{"compound": "Na2SrPuBr8 (sodium strontium plutonium bromide)", "space_group": "P2/m, no. 10", "method": "r2SCAN+U", "total magnetic moment per atom [μB/atom]": 0.33}
{"compound": "NaCmNb4O12", "space_group": "I4/mmm, no. 139", "method": "DFT-HSE06", "calculated electronic band gap Eg with SOC included [eV]": 2.70}
{"compound": "MnPt15In4", "space_group": "P4/mmm", "method": "DFT-r2SCAN", "cell volume per atom [A^3/atom]": 15.9}
{"compound": "Rb2YInCl6 (rubidium yttrium indium chloride)", "space_group": "P21/c, no. 14", "method": "r2SCAN+rVV10", "VB1–VB2 splitting [eV]": 0.00}